## N2TaTi [I4_1/amd], migration of the Ga(N)–v(N) pair, an ordered alloy
DFT (r2SCAN) results
remark: this method missed its lab check; diffusion in real samples may be far faster
diffusion activation energy at the equilibrium vacancy concentration, N2 reference: 4.23 eV

## aqueous conversion of [Co(C3H4N2)3(H2O)3]²⁺ (octahedral, quartet, ligand bound by 3 ring N, protonated at ring N ×3) to [Co(C3H4N2)3(H2O)3]²⁺ (octahedral, doublet, ligand bound by 3 ring N, protonated at ring N ×3), ligand, in any protonation state: imidazole
ωB97M-V/SMD//B3LYP-D4 with no outer waters results
remark: not checked against measurements
standard Gibbs energy change at 25 °C: 34.3 kJ/mol

## MgSe4Zn3 [P-43m], Li(Mg) center, an ordered alloy
DFT (r2SCAN) results
number of unpaired electrons per defect of charge 0: 1
number of unpaired electrons per defect of charge -1: 0.0

## w-aluminum nitride, (B(Al)–Hf(Al)) defect complex, charge 0, spin 1/2, about C1 symmetry, nucleus: N with 1 B at 1.58 Å, 2 Al at 1.94 to 1.95 Å and 1 Hf at 2.09 Å, 2.09 Å from the atom with the most spin
r²SCAN on HSE06 geometries results
remark: in a test radical the isotropic part was over 25% off the all-electron value
a_iso(¹⁴N): 22.9 MHz
¹⁴N anisotropic hyperfine constant b (A∥ = a + 2b): 1.77 MHz

## amorphous Ga2O3, O atom (bonded to 2 Ga; 3.21 Å from the defect) at interstitial H (charge +1; as a hydroxyl; nearest metals Ga at 2.4 Å, Ga at 2.7 Å, Ga at 3.1 Å, Ga at 3.3 Å and Ga at 3.3 Å)
HSE06 on r²SCAN geometries results
remark: such values missed their lab check; a learned potential made the glass
¹⁷O C_Q: 5.81 MHz

## hydrolysis of the Si–N bond in the silicon nitride cluster model Si(NH2)2(OH)-NHSiH3 by water in aqueous solution, 2 further explicit waters, in pure water, associative path
LC-ωPBE-D3(BJ)/SMD//B3LYP-D4 results
remark: this method missed its lab check; in ωB97M-V/SMD it lies below a neighboring minimum, so is no barrier from that side
G_rel of the 3rd TS (H transfer, T = 25 °C, zero at separated reactants): 28.8 kJ/mol

## H2O adsorbed on Ru(10-15) precovered with 1.2 dmpd per nm², 1.69 nm² cell, dmpd: 2,4-dimethylpentadienyl
optB88-vdW//rev-vdW-DF2 results
remark: the same calculation in rev-vdW-DF2 missed its lab check on clean surfaces; the clean surface's cell may differ in width
coverage-induced change in adsorption energy from the clean surface (positive if weaker): 0.02 eV

## bare (101)-oriented anatase TiO2 substrate, ordered monolayer of the thiol C7H8S (R-SH → RS* + H*, R = benzyl, H* on a surface anion), 3.45 molecules per nm², 2 per cell
rev-vdW-DF2 results
remark: protons moved, so the layer isn't quite the equation's product
average number of molecule–surface bonds: 1 per molecule
average S–Ti bond length (molecule–surface): 2.77 Å

## 2H-tungsten disulfide [P6_3/mmc], v(W) center, net spin 0 μB at charge 0 and 1 μB at charge -1
DD-r²SCAN results
remark: such values missed their lab check
vertical photoluminescence energy for electron capture at charge 0: 1.17 eV
vertical absorption energy for exciting an electron from the defect at charge -1 to the conduction band: 1.32 eV
vertical emission energy for radiative hole capture at charge state -1: 0.19 eV
vertical optical transition energy for hole ionization at q = 0: 0.33 eV

## clean (0001) surface of titanium, C atom (in C4H10NSi; bonded to 2 H and Si, and to 2 Ti of the surface) of reacted SiMe2(NMe2)2 (split into C4H10NSi (on Ti), 2 × H (on Ti) and C2H6N (on Ti)), coverage 0.84 per nm²
RPBE ΔSCF on r²SCAN+rVV10 geometries results
remark: its lab check passed, but had no case like this; other products may be lower
C 1s binding energy (referenced to the Fermi level, calibrated to one measured line): 283.72 eV

## OCCHCO* fragmentation step giving CHCO* + CO* on an Rh(100) slab
rev-vdW-DF2 results
remark: not checked against measurements
reaction energy with each species adsorbed separately: -0.97 eV

## Ge on Ga's site with added H near the interface of Al2O3 on cation-terminated In0.5Ga0.5As(001), 3.6 Å into the In0.5Ga0.5As from interface 1, the upper cation-terminated (001) face of In0.5Ga0.5As against Al2O3
hybrid DFT (HSE06) results
remark: one site in one model; one charge is only metastable; the passivant doesn't stay bonded at the defect; includes a wider rearrangement of the stack; this method missed its lab check
trap energy ET − EV for the +2/+1 transition, with respect to the In0.5Ga0.5As valence band: 1.00 eV
trap energy ET − EV for the +2/0 transition, with respect to the In0.5Ga0.5As valence band: 0.57 eV